Compound & Space group & System & Functional & Remark & Result \\
\hline
Zr$_3$W$_2$Si$_3$ (zirconium tungsten silicide) & #193 & - & optB88-vdW & - & electronic DOS in a window of about ±0.4 eV centered on the Fermi energy 0.544 states/eV per atom \\
Te & Pm-3m & at 4 GPa & WC & - & electronic DOS in a window of about ±0.4 eV centered on the Fermi energy 0.499 states/eV per atom \\
vesignieite BaH$_2$Cu$_3$V$_2$O$_{10}$ & #12 & - & DFT-r2SCAN & - & electronic DOS in a window of about ±0.4 eV centered on the Fermi energy 0.343 states/eV per atom \\
VZr intermetallic & #221 & uniaxial strain ∥ [001]: +2.4% & PBEsol+SOC & - & electronic DOS in a window of about ±0.4 eV centered on the Fermi energy 1.319 states/eV per atom; largest local spin magnetic moment μ$_{spin}$ 1.783 μ_B \\
pyrite-type iron ditelluride & #205 & - & rev-vdW-DF2 & doubtful: the average over energy may be far from the value at the Fermi level itself, and can even change the other way & electronic DOS in a window of about ±0.4 eV centered on the Fermi energy 0.346 states/eV per atom \\
VSnTe$_4$ (vanadium tin telluride) & #10 & - & DFT (LDA) & - & electronic DOS in a window of about ±0.4 eV centered on the Fermi energy 0.806 states/eV per atom; largest local spin magnetic moment μ$_{spin}$ 0.000 μ_B \\
Al$_3$Ti$_2$N$_3$O$_4$ & #119 & P = 8 GPa & DFT-r2SCAN & - & electronic DOS in a window of about ±0.4 eV centered on the Fermi energy 0.304 states/eV per atom \\
AlTa$_3$Co$_8$ intermetallic & #156 & - & DFT (LDA) & - & electronic DOS in a window of about ±0.4 eV centered on the Fermi energy 1.222 states/eV per atom; spin polarisation near the Fermi level -1.48 %; largest local spin magnetic moment μ$_{spin}$ 0.065 μ_B \\
SrCaPt$_6$O$_8$ (strontium calcium platinum oxide) & #200 & - & DFT-PBE & - & electronic DOS in a window of about ±0.4 eV centered on the Fermi energy 0.216 states/eV per atom \\
MgCuAl4O8 & F-43m & +2% uniaxial strain along [001] & DFT-PBEsol & - & electronic DOS in a window of about ±0.4 eV centered on the Fermi energy 0.236 states/eV per atom; spin polarisation near the Fermi level -76.83 %; largest local spin magnetic moment μ$_{spin}$ 0.608 μ_B; E$_{strain}$ 1.246 meV per atom; applied uniaxial stress (σ > 0 for tension) 2.483 GPa \\
HfZrTi2Mo8 & P3m1 & - & DFT-PBEsol & - & electronic DOS in a window of about ±0.4 eV centered on the Fermi energy 0.770 states/eV per atom \\
Al4O3 & P21/m & - & PBE+D3(BJ) & - & electronic DOS in a window of about ±0.4 eV centered on the Fermi energy 0.115 states/eV per atom \\
δ3-molybdenum mononitride & - & (0001)-plane biaxial strain: +1.6%, cell clamped out of plane & DFT (LDA) & - & electronic DOS in a window of about ±0.4 eV centered on the Fermi energy 0.384 states/eV per atom \\
SnSiGe$_2$ & #6 & biaxially strained by -1.5% in the (100) plane & DFT-PBE & - & electronic DOS in a window of about ±0.4 eV centered on the Fermi energy 0.074 states/eV per atom; E$_{strain}$ 4.576 meV per atom; mean in-plane stress (negative in compression) -1.878 GPa \\
W$_2$TiMoSe$_8$ (tungsten titanium molybdenum selenide) & #25 & P = 1.5 GPa & DFT (LDA) & - & electronic DOS in a window of about ±0.4 eV centered on the Fermi energy 0.315 states/eV per atom \\
Nb3Mo5N8 & Cm & +1.6% uniaxial strain along [100], other dimensions held & DFT-PBE & doubtful: the differences between the cells may be largely numerical noise or rounding & electronic DOS in a window of about ±0.4 eV centered on the Fermi energy 0.452 states/eV per atom \\
Ba$_2$CoS$_2$Br$_2$ & #139 & spin-paired calculation & WC & doubtful & electronic DOS in a window of about ±0.4 eV centered on the Fermi energy 0.841 states/eV per atom \\
ScB$_{12}$ (scandium dodecaboride) & #225 & biaxially strained by -1.5% in the (110) plane & DFT-PBE & - & electronic DOS in a window of about ±0.4 eV centered on the Fermi energy 0.078 states/eV per atom \\
TaNbMoSi6 & P2 & - & LAK & - & electronic DOS in a window of about ±0.4 eV centered on the Fermi energy 0.289 states/eV per atom \\
HgS & Cmcm & - & DFT-PBEsol & - & electronic DOS in a window of about ±0.4 eV centered on the Fermi energy 0.356 states/eV per atom \\
PbSi$_5$C$_3$Ge$_3$ & #156 & - & DFT-PBE & - & electronic DOS in a window of about ±0.4 eV centered on the Fermi energy 0.152 states/eV per atom \\
simple cubic tin & - & - & PBE+rVV10L & doubtful & electronic DOS in a window of about ±0.4 eV centered on the Fermi energy 0.571 states/eV per atom \\
Cu6TeSe5 & P3m1 & - & PW91 & - & electronic DOS in a window of about ±0.4 eV centered on the Fermi energy 0.357 states/eV per atom \\
SiC (silicon carbide) & #25 & biaxially strained by +1.5% in the (100) plane & GFN1-xTB (tight binding) & - & electronic DOS in a window of about ±0.4 eV centered on the Fermi energy 0.242 states/eV per atom; E$_{strain}$ 5.102 meV per atom; mean in-plane stress (negative in compression) 4.609 GPa \\